Simulation summary

* monoclinic ScTi2O5 (space group C2/c, no. 15): r²SCAN visible light transmittance of a film 20 nm thick 80 %
* tetragonal Zr6Pb2O (space group P4/mnc, no. 128), (101) surface plane: r²SCAN specific surface energy 1.18 J/m²
* hexagonal KNb6Se8 (space group P-6, no. 174): r²SCAN lowest principal value of ρ_e-ph at room temperature from the r2SCAN functional 105.05 micro-ohm cm, ρ_max/ρ_min over crystal directions in r2SCAN 56.52, r2SCAN electron-phonon resistivity at 77 K in the Ziman approximation 62.45 micro-ohm cm, r2SCAN relative temperature coefficient of the electron-phonon resistivity, d(ln ρ)/dT, at room temperature 0.346 % per K, Drude mean free time of electrons at room temperature from the r2SCAN functional 4.0 fs, intraband plasma energy at the r2SCAN level 1.99 eV
* Sr2PdO3 (space group Immm): r²SCAN volumetric mass density 6.05 g/cm³, E_hull (compound itself excluded from the hull) -39 meV per atom, atomization energy per atom 4.98 eV atom⁻¹; vs measured: density = 6.06 g/cm³ (X-ray density, X-ray powder diffraction)
* TiNbB2 (space group Amm2): G0W0@r2SCAN G0W0/r2SCAN relative band narrowing at E_F -2 %, G0W0 occupied bandwidth (r2SCAN starting point) 11.75 eV, Fermi-level renormalisation factor Z from single-shot GW on r²SCAN 0.707
* orthorhombic Co2(SeO3)F2 (space group Pnma, no. 62): r2SCAN+U E_form -1.62 eV atom⁻¹
* rhombohedral TaV2C2 (space group R-3m, no. 166): the bands' velocities (r2SCAN, with PBEsol's spin-orbit correction) plasma frequency ω_p (r²SCAN, with any spin-orbit correction) 4.78 eV
* orthorhombic MoCoB (space group Pnma, no. 62): r²SCAN planar-surface α_s 38 %, visible light transmittance of a film 200 nm thick 0.00 %, negative of the ratio of the real to the imaginary part of the permittivity at 555 nm 0.05, reflectivity R(λ = 555 nm) 60 %, reflectance difference between polarizations at 555 nm 4 points